DFT results

CH3CCH(ads) on Co(0001) by rev-vdW-DF2 => shortest bond from adsorbate C to surface Co 1.98 Å, C-H bond length within the adsorbate 1.10 Å, longest C-C bond length within the adsorbate 1.51 Å
CoCp2 adsorbed on Co/Si-terminated CoSi(100) precovered with 20.5 Co per nm², 1.56 nm² cell by rev-vdW-DF2 (remark: it may split as it lands) => shortest bond from adsorbate C to surface Co 2.06 Å, longest Co-C bond length within the adsorbate 2.18 Å, longest C-C bond length within the adsorbate 1.50 Å